DFT results

OFR2 run on PtPdNiGa (Pmmm) finished: volume = 13 Å³ per atom
DFT (LDA) run on CaCoSn (P4/nmm) (remark: doubtful) finished: volume = 21 Å³ per atom
DFT-r2SCAN run on Y4Zn4AlPb (P4/m), -1.6% biaxial strain in the (100) plane finished: volume = 22 Å³ per atom
EAM (force field) run on Co4AgCu (Amm2) finished: volume = 12 Å³ per atom